Simulation summary

compound	symmetry	system	theory	result
lead zirconate titanate 50/50	P4mm, tetragonal	Hf_Zr center, 1/4 substitution	DFT-HSE06	calculated widest band gap in the vicinity of the Fermi level 3.510 eV; calculated HOMO-LUMO gap 3.510 eV
Si₅GeN₈	Pm, monoclinic	-	HSE06@PBE	calculated widest band gap in the vicinity of the Fermi level 5.634 eV; calculated HOMO-LUMO gap 5.634 eV
ZnCdCs₆Br₁₀	I4̄2m, tetragonal	-	DFT-HSE06	calculated widest band gap in the vicinity of the Fermi level 4.470 eV; calculated HOMO-LUMO gap 4.470 eV
In₂Sc₂YN₅	Cm, monoclinic	O_N center (next to 3 In and 3 Sc), 1/15 substitution	AM05	calculated widest band gap in the vicinity of the Fermi level 1.214 eV; calculated HOMO-LUMO gap 0.000 eV
ZrHf₃O₈	Amm2, orthorhombic	-	LAK	calculated widest band gap in the vicinity of the Fermi level 5.125 eV; calculated HOMO-LUMO gap 5.125 eV
InGaSe2	P3m1	-	r2SCAN0	calculated widest band gap in the vicinity of the Fermi level 2.205 eV; calculated HOMO-LUMO gap 2.205 eV
GaAl2Sb3	P3m1	Zn substituting for Ga (site 1 of 2), 1 in 6	revTPSS	calculated widest band gap in the vicinity of the Fermi level 0.478 eV; calculated HOMO-LUMO gap 0.000 eV
AlGaN₂	P3m1, trigonal	neutral V_Ga center, supercell of 36 atoms	HSE06@PBE	calculated widest band gap in the vicinity of the Fermi level 2.255 eV; calculated HOMO-LUMO gap 0.573 eV; net spin magnetisation per cell 2.999 Bohr magnetons; largest local spin magnetic moment μ_spin 0.221 Bohr magnetons
SnTiHf₂O₈	P2, monoclinic	As_O center (site 4 of 4), 1/32 substitution	DFT-PBE	calculated widest band gap in the vicinity of the Fermi level 0.811 eV; calculated HOMO-LUMO gap 0.615 eV
TiHfS₄	P3̄m1, trigonal	Sc_Ti center, 1/4 substitution	r2SCAN+D3(BJ)	calculated widest band gap in the vicinity of the Fermi level 0.692 eV; calculated HOMO-LUMO gap 0.000 eV
TlSr₂AsI₂	P6̄m2, hexagonal	with +0.75% equibiaxial strain parallel to (0001) in the ordered crystal's frame	DFT-HSE06	calculated widest band gap in the vicinity of the Fermi level 0.764 eV; calculated HOMO-LUMO gap 0.764 eV
CdHgI4	P-4m2	neutral H interstitial, 24-atom cell	r2SCAN+rVV10	calculated widest band gap in the vicinity of the Fermi level 1.734 eV; calculated HOMO-LUMO gap 0.000 eV